Simulation summary

wurtzite CoO(0001) with 5.7 bridging OH per nm² (a model of cobalt's native oxide), reaction C6H6N* + H* → aniline at a full inhibitor layer of aniline (bound by aniline + OH* → C6H6N* + H2O; 3.6 per nm²), 1.40 nm² cell by r2SCAN+rVV10 => Bader partial charge on the reacting Co atom in the transition-state structure 1.24 e, Bader partial charge on the reacting O atom in the transition-state structure -1.24 e, Bader partial charge on the reacting H atom in the transition-state structure 0.55 e, Bader partial charge on the reacting N atom in the transition-state structure -1.23 e